[rev-vdW-DF2] elementary step CHCHCHCHCCHC* + O* → CCHCHCHCCHC* + OH* on Ru(10-11) (remark: not checked against measurements): energy change of the surface reaction, each species adsorbed on its own = -0.08 eV
[optB88-vdW//r²SCAN+rVV10] bare Mo(110), reaction AlMe2(OiPr) → AlMe(OiPr)* + Me* (AlMe2(OiPr) = isopropoxodimethylaluminium), 1.12 nm² cell (remark: not checked against measurements): reaction energy to the adsorbed products relative to the separated reactants (annealed surface) = -2.96 eV